monoclinic SrMgTi2SnO8 (Cm)
functional: HSE
formation energy per atom: -2.73 eV per atom

tetragonal TaAgCo2 (P4/mmm)
functional: PET-OMat-S (machine-learned potential)
formation energy per atom: 0.02 eV per atom

triclinic Cd2Zn4Se4STe (P1)
functional: SCAN+rVV10
remark: doubtful: it includes the strain energy of another functional's geometry
formation energy per atom: -0.69 eV per atom

hexagonal Na2LiAs (P63/mmc)
functional: PET-MAD-S 1.6+D3(BJ) (machine-learned potential)
formation energy per atom: -0.68 eV per atom

orthorhombic Hf2V2N3 (Imm2)
functional: r²SCAN
formation energy per atom: -1.29 eV per atom

rhombohedral HgPAs (R3m)
functional: PBEsol+D3
remark: doubtful: it includes the strain energy of another functional's geometry
formation energy per atom: 0.09 eV per atom

BaCaZnAs2 (Cmc21)
functional: MACE-MPA-0+D3(BJ) (machine-learned potential)
formation energy per atom: -1.01 eV per atom

orthorhombic Y2MnRe3Al4C2 (Fmmm)
functional: vdW-DF-cx
remark: doubtful: it includes the strain energy of another functional's geometry
formation energy per atom: -0.28 eV per atom

rhombohedral BeHg4S4Te (R3m)
functional: r²SCAN+D4
formation energy per atom: -0.30 eV per atom

tetragonal Cs2CaI4 (I4/mmm)
functional: GGA-PBEsol
formation energy per atom: -1.77 eV per atom

orthorhombic Ga2Al2N3Sb (Cmm2)
functional: LAK
remark: doubtful: it includes the strain energy of another functional's geometry
formation energy per atom: -0.27 eV per atom

triclinic WPt (P-1)
functional: PET-OMat-S (machine-learned potential)
formation energy per atom: -0.17 eV per atom